DFT results

Formula & System & Method & Remark & Result \\
\hline
SrO-terminated tetragonal SrTiO₃(001), initially clean, with 9.9 HCl nm⁻² adsorbed & reaction HCl(g) → HCl(surface, split or whole), 1.21 nm² supercell & RPBE//r2SCAN+rVV10 & not checked against measurements; a rebuilt layer, which a real surface needn't reach & ΔEr averaged over coverage from 0 to this value -1.43 eV; average reaction energy from 7.4 per nm² to this coverage -0.91 eV \\
initially bare 4H-SiC(112̄0) after adsorption of 7.5 Cl per nm² & reaction 1/2 Cl2(g) → Cl(surface), 1.07 nm² supercell & rev-vdW-DF2//r2SCAN+rVV10 & r2SCAN+rVV10 missed its lab check on metals & ΔEr averaged over coverage from 0 to this value -2.08 eV; average reaction energy from 3.7 per nm² to this coverage -2.00 eV \\
diamond(111), with one H on each top C atom, after adsorbing 13.7 H per nm² & reaction 1/2 H2(g) → H(surface), 0.88 nm² supercell & rev-vdW-DF2//r2SCAN+rVV10 & r2SCAN+rVV10 missed its lab check on metals; a rebuilt layer, which a real surface needn't reach & ΔEr averaged over coverage from 0 to this value 0.21 eV; average reaction energy from 9.1 per nm² to this coverage -0.15 eV \\
C54-TiSi₂(001), restructured from the clean surface, after adsorbing 30.6 F per nm² & reaction 1/2 F2(g) → F(surface), 1.57 nm² supercell & rev-vdW-DF2//r2SCAN+rVV10 & not checked against measurements; a rebuilt layer, which a real surface needn't reach & ΔEr averaged over coverage from 0 to this value -3.99 eV; average reaction energy from 23.0 per nm² to this coverage -3.84 eV \\
initially bare GaAs(110), after adsorbing 0.7 O per nm² & reaction H2O(g) → O(surface) + H2(g), 1.35 nm² cell & HSE06//r2SCAN+rVV10 & r2SCAN+rVV10 missed its lab check on metals; a rebuilt layer, which a real surface needn't reach & ΔEr averaged over coverage from 0 to this value 1.12 eV \\
initially bare Ru(10-10), after adsorbing 17.4 N per nm² & reaction N(g) → N(surface), 0.92 nm² cell & RPBE//r2SCAN+rVV10 & r2SCAN+rVV10 missed its lab check; a rebuilt layer, which a real surface needn't reach; r2SCAN+rVV10's magnetism here may be an artefact & ΔEr averaged over coverage from 0 to this value -4.76 eV \\
(101̄0) face of wurtzite-phase ZnO, initially adsorbate-free, following hydrogen uptake of 17.9 atoms/nm² & reaction 1/2 H2(g) → H(surface), 1.34 nm² supercell & RPBE//r2SCAN+rVV10 & not checked against measurements; a rebuilt layer, which a real surface needn't reach & average reaction energy from 11.9 per nm² to this coverage 0.10 eV \\
Rh(100) surface carrying 0.9 adsorbed hydrogen atoms per nm², with no termination before adsorption & reaction 1/2 H2(g) → H(surface), 1.15 nm² supercell & rev-vdW-DF2//r2SCAN+rVV10 & r2SCAN+rVV10 missed its lab check & ΔEr averaged over coverage from 0 to this value -0.51 eV \\
hydroxylated monoclinic ZrO2(001), with 7.5 bridging OH per nm², after replacing 7.5 OH per nm² by Cl & reaction OH(surface) + 1/2 Cl2(g) → Cl(surface) + 1/2 O2(g) + 1/2 H2(g), 1.07 nm² cell & RPBE//r2SCAN+rVV10 & not checked against measurements & ΔEr averaged over coverage from 0 to this value 1.68 eV \\
initially bare NiSi(010) surface (Pnma, shortest axis b) at an adsorbed O coverage of 7.1 nm⁻² & reaction O(g) → O(surface), 1.13 nm² supercell & r2SCAN+rVV10 & not checked against measurements; a rebuilt layer, which a real surface needn't reach; the starting surface has a lower form & ΔEr averaged over coverage from 0 to this value -6.87 eV \\
GaN(101̄0) with 1.0 × 10¹⁴ OH cm⁻² replaced by Br, starting from one OH per top Ga and one H per top N & reaction OH(surface) + 1/2 Br2(g) → Br(surface) + 1/2 O2(g) + 1/2 H2(g), 0.99 nm² supercell & HSE06//r2SCAN+rVV10 & not checked against measurements & ΔEr averaged over coverage from 0 to this value 1.43 eV \\
F-adsorbed ZrN(100) (θ = 7.2 F/nm², initially adsorbate-free surface) & reaction 1/2 F2(g) → F(surface), 0.84 nm² supercell & RPBE//r2SCAN+rVV10 & not checked against measurements & ΔEr averaged over coverage from 0 to this value -4.44 eV; average reaction energy from 4.8 per nm² to this coverage -4.08 eV \\